Calculated properties

orthorhombic Cu₃TaTe₂Se₂ (Cmm2, No. 35) was studied in HSE06 with spin-orbit coupling, where its calculated band gap E_g equals 1.68 eV. Within HSE06, NbOF3 (Imm2) is found to have a calculated band gap E_g of 5.25 eV.